Q: What does DFT-LDA give for NaAlP₂Se₆ [C2]?
A: The electron effective mass is 0.26 electron masses.

Task: estimate the r²SCAN result for Cd3Zn3S2Se4 [Cm].
Answer: electron effective mass 0.13 electron masses